formula	system	theory	remark	result
gas-phase ligand exchange Ir(EtCp)(chd) + AlCl3 → Ir(chd)Cl + Al(EtCp)Cl2	chd: 1,3-cyclohexadiene	transition-state theory with Eckart tunneling on ωB97M-V//ωB97X-D3(BJ)	not checked against measurements; in ωB97M-V at 300 °C it's limited by the products' separation, so only an upper bound	log10(k∞/k_coll) at 100 °C -20.7; log10(k∞/k_coll) at 200 °C -16.1; log10(k∞/k_coll) at 300 °C -13.0; log10(k∞/k_coll) at 400 °C -10.9
clean TiN (100) facet	reaction [C4H9S]* + Mo(PhEt)2 → [C4H9S]Mo(PhEt)* + PhEt (Mo(PhEt)2 = bis(ethylbenzene)molybdenum) at a full inhibitor layer of butanethiol (bound by BuSH → C4H9S* + ½ H2; 5.6 per nm²), less one molecule per cell,, 1.78 nm² cell, gas at 10 Pa	transition-state theory on rev-vdW-DF2//r2SCAN+rVV10	not checked against measurements; a structure isn't fully relaxed; from a constrained structure, not a true saddle; the reference layer relaxed to a lower form; with estimated vibrations	lg of the reactive collision probability at the surface at 250 °C -35.4
clean Co(0001) surface	reaction CoCp2 → C10H9Co* + H* (by C-H scission; CoCp2 = bis(cyclopentadienyl)cobalt) at a full inhibitor layer of (dimethylamino)trimethylsilane (bound by SiMe3(NMe2) → SiC5H14N* + ½ H2; 2.0 per nm²), 1.47 nm² cell, gas at 10 Pa	transition-state theory on optB88-vdW//r2SCAN+rVV10	not checked against measurements; the inhibitors move aside, over an unknown barrier; with estimated vibrations	lg of the reactive collision probability at the surface at 250 °C -1.1
gas-phase abstraction reaction of H atoms with AlH(CH3)2 to give Al(CH3)2 and H2	-	transition-state theory with Eckart tunneling on ωB97M-V//ωB97X-D3(BJ)	in ωB97M-V at 300 °C it's limited by collisions, so only an upper bound; overstated, as the saddle lies below the reactants	log10(k∞/k_coll) at 100 °C 0.0; log10(k∞/k_coll) at 200 °C -0.1; log10(k∞/k_coll) at 300 °C -0.3; log10(k∞/k_coll) at 400 °C -0.5
abstraction SiH(CH3)3(g) + OH(g) → Si(CH3)3(g) + H2O(g)	-	transition-state theory with Eckart tunneling on ωB97M-V//ωB97X-D3(BJ)	overstated, as the saddle lies below the reactants	log10(k∞/k_coll) at 100 °C -1.3; log10(k∞/k_coll) at 200 °C -1.5; log10(k∞/k_coll) at 300 °C -1.6; log10(k∞/k_coll) at 400 °C -1.7
oxidative addition reaction Ir(acac)(g) + SiH2Cl2(g) → Ir(SiH2Cl)(acac)Cl(g)	acac: acetylacetonate	transition-state theory with Eckart tunneling on ωB97M-V//ωB97X-D3(BJ)	this method missed its lab check on rates; in ωB97M-V at 300 °C it's limited by collisions, so only an upper bound; overstated, as the saddle lies below the reactants; may be far slower at low pressure	log10(k∞/k_coll) at 100 °C 0.0; log10(k∞/k_coll) at 200 °C 0.0; log10(k∞/k_coll) at 300 °C 0.0; log10(k∞/k_coll) at 400 °C 0.0
abstraction WF6(g) + CH3(g) → WF5(g) + CH3F(g)	-	transition-state theory with Eckart tunneling on ωB97M-V//ωB97X-D3(BJ)	not checked against measurements; strong spin-orbit coupling is left out	log10(k∞/k_coll) at 100 °C -11.9; log10(k∞/k_coll) at 200 °C -9.9; log10(k∞/k_coll) at 300 °C -8.6; log10(k∞/k_coll) at 400 °C -7.6
gas-phase addition reaction of VOCl3 with H2 giving VH(OH)Cl3	-	transition-state theory with Eckart tunneling on ωB97M-V//ωB97X-D3(BJ)	not checked against measurements; may be far slower at low pressure	log10(k∞/k_coll) at 100 °C -30.0; log10(k∞/k_coll) at 200 °C -24.6; log10(k∞/k_coll) at 300 °C -21.0; log10(k∞/k_coll) at 400 °C -18.4
amorphous Al2O3 surface bearing 7.2 OH groups per nm²	reaction [C2H3O2]* + Mo(C6H6)2 → [C2H3O2]Mo(C6H6)* + C6H6 at a full inhibitor layer of acetic acid (bound by AcOH + OH* → C2H3O2* + H2O; 5.4 per nm²), less one molecule per cell,, 1.11 nm² cell, gas at 10 Pa	transition-state theory on rev-vdW-DF2//r2SCAN+rVV10	not checked against measurements; a lower path may exist; a structure isn't fully relaxed; from a constrained structure, not a true saddle; one patch of a glass that a learned potential made; the constraint may raise the top; the reference layer relaxed to a lower form; the slab has a lower form; the true top may be higher; with estimated vibrations	lg of the reactive collision probability at the surface at 250 °C -22.4
gas-phase abstraction reaction of H atoms with Nb(CH3O)5 to give Nb(CH3O)4(HCHO) and H2	-	transition-state theory with Eckart tunneling on ωB97M-V//ωB97X-D3(BJ)	not checked against measurements	log10(k∞/k_coll) at 100 °C -5.4; log10(k∞/k_coll) at 200 °C -4.8; log10(k∞/k_coll) at 300 °C -4.4; log10(k∞/k_coll) at 400 °C -4.1
bare C54-phase TiSi2(001)	reaction Ru(chd)(CO)3 → C9H7O3Ru* + H* (by C-H scission; Ru(chd)(CO)3 = tricarbonyl(1,3-cyclohexadiene)ruthenium), 1.57 nm² cell, gas at 10 Pa	transition-state theory on rev-vdW-DF2//r2SCAN+rVV10	this method missed its lab check on sticking probabilities; the slab has a lower form; with estimated vibrations	lg of the reactive collision probability at the surface at 250 °C 0.0
gas-phase reaction CH3CH2SH + SiH(OSiH3)3 → H2 + Si(OSiH3)3(SCH2CH3)	second reactant: a molecular model of a hydride; surface modeled: silica	transition-state theory with Eckart tunneling on ωB97M-V//ωB97X-D3(BJ)	not checked against measurements	log10(k∞/k_coll) at 100 °C -33.0; log10(k∞/k_coll) at 200 °C -27.6; log10(k∞/k_coll) at 300 °C -24.0; log10(k∞/k_coll) at 400 °C -21.4
the gas-phase silylation Pt(MeCp)(CH3)3 + Si2H6 → Pt(MeCp)(SiH3)(CH3)2 + SiH3CH3	-	transition-state theory with Eckart tunneling on ωB97M-V//ωB97X-D3(BJ)	not checked against measurements; part of the path wasn't followed, so the barrier may be higher; a far lower saddle may exist	log10(k∞/k_coll) at 100 °C -28.7; log10(k∞/k_coll) at 200 °C -24.2; log10(k∞/k_coll) at 300 °C -21.2; log10(k∞/k_coll) at 400 °C -19.0
the gas-phase reaction HfCl4 + SiH3OSiOSiH3 → Hf(SiCl(OSiH3)2)Cl3	second reactant: a molecular model of a twofold Si, which is a silylene; surface modeled: silica	transition-state theory with Eckart tunneling on ωB97M-V//ωB97X-D3(BJ)	not checked against measurements; overstated, as the saddle lies below the reactants	log10(k∞/k_coll) at 100 °C -1.7; log10(k∞/k_coll) at 200 °C -2.7; log10(k∞/k_coll) at 300 °C -3.3; log10(k∞/k_coll) at 400 °C -3.7
reaction of SiH2I2 with N2H4 to form SiH2INHNH2 and HI in the gas phase	-	transition-state theory with Eckart tunneling on ωB97M-V//ωB97X-D3(BJ)	this method missed its lab check on rates	log10(k∞/k_coll) at 100 °C -6.3; log10(k∞/k_coll) at 200 °C -6.1; log10(k∞/k_coll) at 300 °C -6.0; log10(k∞/k_coll) at 400 °C -5.8
the gas-phase oxidative addition Ir(CH2CHCH2)(CO)3 + Si2H6 → Ir(CH2CHCH2)(SiH3)2(CO)3	-	transition-state theory with Eckart tunneling on ωB97M-V//ωB97X-D3(BJ)	this method missed its lab check on rates; part of the path wasn't followed, so the barrier may be higher; may be far slower at low pressure	log10(k∞/k_coll) at 100 °C -14.9; log10(k∞/k_coll) at 200 °C -12.9; log10(k∞/k_coll) at 300 °C -11.5; log10(k∞/k_coll) at 400 °C -10.6
gas-phase abstraction Ru(EtCp)(dmpd) + OH → Ru(CH3C(CH2)CHC(CH2)CH2)(EtCp) + H2O	dmpd: 2,4-dimethylpentadienyl	transition-state theory with Eckart tunneling on ωB97M-V//ωB97X-D3(BJ)	not checked against measurements; part of the path wasn't followed, so the barrier may be higher; overstated, as the saddle lies below the reactants	log10(k∞/k_coll) at 100 °C -2.7; log10(k∞/k_coll) at 200 °C -3.0; log10(k∞/k_coll) at 300 °C -3.3; log10(k∞/k_coll) at 400 °C -3.4
clean W(110) surface	reaction Mo(MeCp)(CO)2(NO) → O* + C8H7MoNO2* (Mo(MeCp)(CO)2(NO) = dicarbonyl(methylcyclopentadienyl)(nitrosyl)molybdenum) at a full inhibitor layer of bis(dimethylamino)dimethylsilane (bound by SiMe2(NMe2)2 → SiC4H12N* + C2H6N*; 1.3 per nm²), 1.48 nm² cell, gas at 10 Pa	transition-state theory on rev-vdW-DF2//r2SCAN+rVV10	not checked against measurements; an unconfirmed saddle; the inhibitors move aside, over an unknown barrier; with estimated vibrations	lg of the reactive collision probability at the surface at 250 °C -6.2
gas-phase ligand exchange via proton transfer NbCl5 + (CH3)3CNH2 → Nb((CH3)3CNH)Cl4 + HCl	-	transition-state theory with Eckart tunneling on ωB97M-V//ωB97X-D3(BJ)	this method missed its lab check on rates	log10(k∞/k_coll) at 100 °C -10.0; log10(k∞/k_coll) at 200 °C -9.1; log10(k∞/k_coll) at 300 °C -8.5; log10(k∞/k_coll) at 400 °C -8.0
reaction of Al(CH3)2Cl with HI to form Al(CH3)2I and HCl in the gas phase	-	transition-state theory with Eckart tunneling on ωB97M-V//ωB97X-D3(BJ)	this method missed its lab check on rates	log10(k∞/k_coll) at 100 °C -5.1; log10(k∞/k_coll) at 200 °C -4.8; log10(k∞/k_coll) at 300 °C -4.6; log10(k∞/k_coll) at 400 °C -4.5
AlN(0001), with NH2 on three in four of the top Al atoms and NH3 on the rest	reaction N-H* + Hf(NO3)4 → N-Hf(NO3)3* + HNO3, 1.00 nm² cell, gas at 10 Pa	transition-state theory on r2SCAN+rVV10	this method missed its lab check on sticking probabilities; a higher saddle may lie on the way; an upper limit; the polar slab has an unscreened field	lg of the reactive collision probability at the surface at 250 °C -16.4
gas-phase silyl group transfer between ScBr3 and Si2H6 producing Sc(SiH3)Br2 and SiH3Br	-	transition-state theory with Eckart tunneling on ωB97M-V//ωB97X-D3(BJ)	not checked against measurements	log10(k∞/k_coll) at 100 °C -18.8; log10(k∞/k_coll) at 200 °C -15.9; log10(k∞/k_coll) at 300 °C -14.0; log10(k∞/k_coll) at 400 °C -12.6
the gas-phase silylation SiH2Cl2 + SiH4 → SiH3SiH2Cl + HCl	-	transition-state theory with Eckart tunneling on ωB97M-V//ωB97X-D3(BJ)	not checked against measurements	log10(k∞/k_coll) at 100 °C -36.9; log10(k∞/k_coll) at 200 °C -29.9; log10(k∞/k_coll) at 300 °C -25.2; log10(k∞/k_coll) at 400 °C -21.9
the gas-phase protolysis SiH(CH3)3 + CH3OH → SiH(CH3)2(OCH3) + CH4	-	transition-state theory with Eckart tunneling on ωB97M-V//ωB97X-D3(BJ)	this method missed its lab check on rates	log10(k∞/k_coll) at 100 °C -28.8; log10(k∞/k_coll) at 200 °C -23.8; log10(k∞/k_coll) at 300 °C -20.5; log10(k∞/k_coll) at 400 °C -18.2